{"compound": "C20H18N4NiO6", "space_group": "P-1", "method": "r²SCAN+rVV10", "band gap pressure coefficient [meV/GPa]": -94.4, "calculated band gap volume deformation potential [eV]": 1.85, "calculated slope of the minimum direct gap vs. ln(V/V_0) [eV]": 1.66, "K [GPa]": 19.6}
{"compound": "TlBa2Cu2AmO7", "space_group": "Pmm2", "method": "r²SCAN+U", "net spin moment [μB per atom]": 0.0}